[rev-vdW-DF2] Sb3GaSeS3Te2 (space group Cm): energy of mixing from Sb3GaSe4Te2 and Sb3GaS4Te2 in the Cm structure = 11.49 meV/atom